the gas-phase dissociative electron attachment e⁻ + TaFCl2 → TaFCl + Cl⁻
functional: B2GP-PLYP-D3(BJ)//ωB97X-D3(BJ)
remark: not checked against measurements; a ground state's spin is unsure
thermochemical threshold energy at 0 K: 1.40 eV

the gas-phase dissociative electron attachment e⁻ + GeH(NH2) → Ge(NH2) + H⁻
functional: PBE0-D3(BJ)//ωB97X-D3(BJ)
remark: not checked against measurements
thermochemical threshold energy at 0 K: 2.24 eV

gas-phase DEA channel TaF₅(thf) + e⁻ → TaF₅⁻ + THF, thf: tetrahydrofuran
functional: r²SCAN-D4//ωB97X-D3(BJ)
remark: not checked against measurements
thermochemical threshold energy at 0 K: 0.22 eV

gas-phase dissociative electron attachment e⁻ + PCl2(NEtMe) → PCl(NEtMe)⁻ + Cl
functional: r²SCAN-D4//ωB97X-D3(BJ)
remark: not checked against measurements
thermochemical threshold energy at 0 K: 2.35 eV